{"formula": "MoGa", "sg": "Cmcm", "xc": "WC", "N(E) within ~0.2 eV of EF [states/eV per atom]": 0.842, "Fermi velocity averaged over the Fermi surface [10⁵ m/s]": 3.487}
{"formula": "TaCu2", "sg": "I4/mmm, tetragonal", "xc": "DFT-r2SCAN", "N(E) within ~0.2 eV of EF [states/eV per atom]": 0.770, "Fermi velocity averaged over the Fermi surface [10⁵ m/s]": 5.497, "Drude plasma energy ħω_p averaged over directions [eV]": 7.198, "free-carrier plasma energy in the ab plane [eV]": 7.691, "Drude ħω_p (c-axis component) [eV]": 6.095, "direction-averaged ρλ [10⁻¹⁶ Ω m²]": 5.830}
{"formula": "AgNb2B6", "sg": "P6/mmm, hexagonal", "xc": "vdW-DF3-opt1", "N(E) within ~0.2 eV of EF [states/eV per atom]": 0.332}
{"formula": "TaNb2Mo5", "sg": "I4/mmm, tetragonal", "case": "-1.5% isotropic strain within the (001) plane", "xc": "r2SCAN+SOC", "N(E) within ~0.2 eV of EF [states/eV per atom]": 0.513, "energy relative to the unstrained structure [meV atom⁻¹]": 10.76, "mean in-plane stress σ∥ (positive = tensile) [GPa]": -7.157}
{"formula": "GaSi5", "sg": "P-6m2, hexagonal", "case": "lattice parameters set to GaAl5 values", "xc": "DFT-HSE06", "N(E) within ~0.2 eV of EF [states/eV per atom]": 0.382}
{"formula": "CaIrPtSi2", "sg": "I-4m2", "xc": "DFT-HSE06", "N(E) within ~0.2 eV of EF [states/eV per atom]": 0.231, "modulus of rigidity (Hill average) [GPa]": 99.92, "Young's modulus (Voigt–Reuss–Hill average) [GPa]": 246.5, "second-order elastic constant C11 [GPa]": 278.4, "second-order elastic constant C12 [GPa]": 116.9, "second-order elastic constant C13 [GPa]": 86.87}
{"formula": "TiRhAg2", "sg": "I4/mmm, tetragonal", "case": "pressurized to 4.5 GPa", "xc": "DFT (LDA)", "N(E) within ~0.2 eV of EF [states/eV per atom]": 0.406, "Fermi velocity averaged over the Fermi surface [10⁵ m/s]": 4.184}
{"formula": "W6B3C", "sg": "Amm2, orthorhombic", "xc": "DFT-HSE06", "N(E) within ~0.2 eV of EF [states/eV per atom]": 0.397}
{"formula": "Pb2Se3", "sg": "R-3m, rhombohedral", "xc": "SCAN", "N(E) within ~0.2 eV of EF [states/eV per atom]": 0.543}
{"formula": "Ta2CN", "sg": "P3m1, trigonal", "xc": "r2SCAN+D3(BJ)", "N(E) within ~0.2 eV of EF [states/eV per atom]": 0.534, "Fermi velocity averaged over the Fermi surface [10⁵ m/s]": 3.669, "Drude plasma energy ħω_p averaged over directions [eV]": 4.449, "free-carrier plasma energy in the ab plane [eV]": 4.091, "Drude ħω_p (c-axis component) [eV]": 5.091, "direction-averaged ρλ [10⁻¹⁶ Ω m²]": 11.53}
{"formula": "ZrIr2Zn", "sg": "Fm-3m, cubic", "case": "lattice parameters set to ZrCu2Zn values", "xc": "DFT-HSE06", "N(E) within ~0.2 eV of EF [states/eV per atom]": 0.050}
{"formula": "BaCuZnGa2", "sg": "I-4m2, tetragonal", "case": "lattice parameters set to BaAuZnGa2 values", "xc": "DFT (LDA)", "N(E) within ~0.2 eV of EF [states/eV per atom]": 0.643}